Calculated properties

formula  system  theory  remark  result
a-InGaZnO (In:Ga:Zn = 2:1:3)  90 O atoms, defect-free, melt-quenched sample 4  HSE06 on r²SCAN geometries  such values missed their lab check; a learned potential made the glass  mean size of the quadrupole coupling C_Q of ¹⁷O (over all) 3.28 MHz; mean size of the quadrupole coupling C_Q of ¹⁷O (over the 28 bonded to 3 metals) 4.64 MHz; mean size of the quadrupole coupling C_Q of ¹⁷O (over the 59 bonded to 4 metals) 2.70 MHz; mean size of the quadrupole coupling C_Q of ¹⁷O (over the 3 bonded to 5 metals) 2.12 MHz
amorphous In-Ga-Zn oxide (In:Ga:Zn = 3:2:1)  102 O atoms, defect-free, quenched sample 5  HSE06 on r²SCAN geometries  such values missed their lab check; a learned potential made the glass  mean size of the quadrupole coupling C_Q of ¹⁷O (over all) 3.78 MHz; mean size of the quadrupole coupling C_Q of ¹⁷O (over the 48 bonded to 3 metals) 5.00 MHz; mean size of the quadrupole coupling C_Q of ¹⁷O (over the 51 bonded to 4 metals) 2.69 MHz; mean size of the quadrupole coupling C_Q of ¹⁷O (over the 3 bonded to 5 metals) 2.61 MHz
amorphous gallium-zinc oxide (5:1 Ga:Zn)  non-defective  DFT (r2SCAN)  such values missed their lab check; a learned potential made the glass  mean size of the quadrupole coupling C_Q of ¹⁷O (mean over 8 quenched samples) 4.94 MHz; mean size of the quadrupole coupling C_Q of ¹⁷O (lowest of 8 quenched samples) 4.76 MHz; mean size of the quadrupole coupling C_Q of ¹⁷O (highest of 8 quenched samples) 5.22 MHz; scatter (1σ) of the mean size of the quadrupole coupling C_Q of ¹⁷O (over 8 quenched samples) 0.17 MHz; mean size of the quadrupole coupling C_Q of ⁶⁷Zn (mean over 8 quenched samples) 20.8 MHz; mean size of the quadrupole coupling C_Q of ⁶⁷Zn (lowest of 8 quenched samples) 17.8 MHz